Simulation summary

## FeSi64 in P-43m, (100) surface, ending in Si (out of 8 Si) over 8 Si, 8 Si, 8 Si, 8 Si, 8 Si and 8 Si and, on the other side, ending in 7 Si (out of 8 Si) over FeSi8
r2SCAN meta-GGA results
surface energy averaged over both terminations: 1.47 J m⁻²
isotropic part of the mean tensile surface stress: 1.3 N/m

## AlC₂PV₄ in #187, (0001) facet, terminated by V over C
r2SCAN meta-GGA results
workfunction: 4.5 eV

## Bi₂La₆Sb₃Se in #12, (100) facet, terminated by La₂BiSb over La₂SbSe
r2SCAN+rVV10 results
Δz of surface Bi (positive away from the slab center): 0.10 angstrom
Δz of surface Sb (positive away from the slab center): 0.01 angstrom

## Ba2DyNbO6 in Fm-3m, (110) surface, ending in 2 O over Ba2DyNbO2
r2SCAN meta-GGA results
remark: 4f levels left out
height of occupied surface states above the valence-band maximum (VBM): 0.41 eV
empty surface state depth below EC: 0.17 eV
mean of the two principal surface stresses (tension positive): -0.1 N/m

## CoGa₂Zr₆ in #189, (0001) facet, terminated by Zr₃Co over Zr₃Ga₂ and, on the other side, terminated by Zr₃Ga₂ over Zr₃Co
r2SCAN meta-GGA results
surface energy averaged over both terminations: 1.80 J m⁻²
isotropic part of the mean tensile surface stress: 2.0 N/m

## Ag₂InMg₂ in #15, (20-1) facet, terminated by Mg over Ag₂In
r2SCAN meta-GGA results
workfunction: 4.2 eV

## La2YB10O19 in C2, (110) surface, ending in O over BO and, on the other side, ending in B over 3 O
r2SCAN meta-GGA results
surface energy averaged over both terminations: 0.81 J m⁻²
isotropic part of the mean tensile surface stress: 0.4 N/m

## Br₂HfS₂ in #2
r2SCAN+rVV10 results
E_exf per unit area: 13.4 meV Å⁻²
exfoliation energy E_exf: 54 meV atom⁻¹
monolayer ionization potential: 6.36 eV

## I₃La₃Pb in #214, (110) facet, terminated by half a layer of La2I4 over I3La3Pb
r2SCAN+rVV10 results
mean of the two principal surface stresses (tension positive): 0.2 N/m

## hexagonal zinc telluride in #186, small electron polaron
r2SCAN+rVV10 results
remark: no self-trapped carrier was found
energy gain upon self-trapping: 0.00 eV

## Br₂I₂In₂Pb in #12
r2SCAN+rVV10 results
E_exf per unit area: 17.2 meV Å⁻²
exfoliation energy E_exf: 97 meV atom⁻¹
monolayer ionization potential: 5.74 eV
single-layer electron affinity: 3.25 eV

## Br₆CaLiY in #163, Br-site vacancy (VBr)
r2SCAN+rVV10 with HSE06 band edges results
no. of unpaired electrons for defect charge +1: 0.00
no. of unpaired electrons for defect charge 0: 1
no. of unpaired electrons for defect charge -1: 0.00

## L12 CuNi₃, single molybdenum impurity atom
r2SCAN meta-GGA results
remark: it replaces Cu
solution energy at the solubility limit: -0.23 eV
ΔV: 3.8 Å³ per solute atom

## LaY(AsO4)2 in I-4, (101) surface, ending in La over O, from the bulk band edges
r2SCAN meta-GGA results
E_vac − E_VBM: 5.4 eV

## KGaH₄ (potassium gallium hydride) in #62, Si replacing Ga (SiGa)
r2SCAN with HSE06 band edges results
ZPL energy for hole capture by the -1 charge state: 4.43 eV
relaxation energy E_rel (hole capture, initial charge -1): 2.32 eV
peak emission energy Eem for hole capture at charge -1 (if radiative): 2.11 eV
photoluminescence linewidth at 300 K for recombination of a valence-band hole with the defect in charge state -1: 0.86 eV

## B3 magnesium selenide, As replacing Se (AsSe), in the growth that favours it most
r2SCAN+rVV10 with HSE06 band edges results
defect formation energy with EF halfway between the VBM and CBM: 1.33 eV

## BiO₃Y in #62, (001) facet, terminated by 2 O over O
r2SCAN meta-GGA results
empty surface state depth below EC: 0.77 eV
mean of the two principal surface stresses (tension positive): 1.4 N/m

## MgCo2Si in P4/mmm, (100) surface, ending in half a plane of Co over MgSi
r2SCAN meta-GGA results
surface energy per unit area: 2.3 J m⁻²

## ZnNiTe in R3m
r2SCAN+rVV10 results
N(EF) including spin-orbit coupling: 0.53 per eV per atom

## H₂I₃O₉Rb in #1, Ca replacing Rb (CaRb), site 1a at 0.28 0.63 0.3, in equilibrium with the phases into which the crystal would decompose
r2SCAN with HSE06 band edges results
defect formation energy of the +1 charge state for EF at the valence band edge: -0.28 eV
defect formation energy of the 0 charge state for EF at the valence band edge: 3.25 eV
defect formation energy of the -1 charge state for EF at the valence band edge: 5.58 eV

## Ge₃Hf₅ in #193, single lanthanum impurity atom
r2SCAN meta-GGA results
remark: it replaces Hf
solution energy at the solubility limit: 1.38 eV
ΔV: 13.9 Å³ per solute atom

## BN in F-43m, C on B's site next to C on B's site
r2SCAN meta-GGA results
double donor level (2+/+) above Ev: 3.24 eV
donor level (+/0) above Ev: 3.49 eV

## ZrOs in Pm-3m
r2SCAN meta-GGA results
shortest Zr–Os bond length: 2.83 angstrom

## BaAgScSe3 in P21/m, Zr on Sc's site
HSE06 hybrid DFT results
donor level (+/0) above Ev: 1.28 eV
donor level (+/0) below Ec: 0.13 eV